DFT results

Fe4CoIn5 (space group P4/mmm)
functional: PBEsol
remark: doubtful
V/N: 15.2 A^3/atom

CoCu3Al (space group I4mm)
functional: PBEsol+SOC
net magnetic moment μ: 0.25 μB per atom

TiIrNi2Ge2 (space group P4mm)
functional: PBEsol
wavenumber of the lowest-lying optical phonon at the Brillouin zone centre (negative if imaginary): 65.08 cm^-1

NbPt3S8 (space group P-3m1)
functional: r2SCAN+D3(BJ)
calculated E_g: 0.00 eV

Sr2TiPbO6 (space group R3), on the lattice of Sr2ZrPbO6
functional: HSE06
remark: doubtful
hole eff. mass (directional harmonic avg.): 2.092 mₑ

MnFe4Pt3 (space group Pm)
functional: rMS-RPBEl
electronic density of states near the Fermi level (within about 0.4 eV): 0.719 states/eV per atom
largest local magnetic moment (spin contribution): 3.250 μB

MnCdAl2 (space group I4/mmm)
functional: PBEsol
remark: not the ground state; doubtful
cell length c: 7.990 angstrom
mean bond length between the Cd site and its 12 nearest neighbours: 2.767 angstrom

Ba3Pd2Cd2 (space group Immm)
functional: MS-PBEl
electronic density of states near the Fermi level (within about 0.2 eV): 0.548 states/eV per atom

Mg2HgSe2Te (space group Cm)
functional: r2SCAN
θ_D^el: 188.9 K

SrPbSe2 (space group P4/mmm)
functional: r2SCAN
V/N: 30.2 A^3/atom

Y2Co5P2 (space group P4/mmm), +3% biaxial strain parallel to (001)
functional: PBEsol
calculated E_g: 0.00 eV

Li8SnPbO8 (space group Amm2)
functional: HSE06
average electron effective mass: 0.58 mₑ

Li2Ba2PBi (space group P-6m2)
functional: WC
remark: doubtful
average electron effective mass: 0.17 mₑ

LiAlO2 (space group I-42d), ordered, space group I-4
functional: SOGGA11-X
calculated E_g: 9.24 eV

Re2GaC (space group P63/mmc), under an applied pressure of 2.5 GPa
functional: r2SCAN
V/N: 12.4 A^3/atom

Ag5Al4 (space group P-1), -0.75% uniaxial deformation along [001]
functional: SevenNet-0 (machine-learned potential)
E_strain: 0.166 meV per atom
tension-positive uniaxial stress: -0.407 GPa